## iron tetrafluoride (I41/a)
HSE06 results
magnetization M: 0.00 μB per atom

## Ca3 La1 O4 (Pm-3m)
r2SCAN results
magnetization M: 0.00 μB per atom

## Be3 F6 H8 Si6 (C2)
r2SCAN results
magnetization M: 0.00 μB per atom

## Ce1 Hf1 O4 (I41/a)
r2SCAN results
magnetization M: 0.00 μB per atom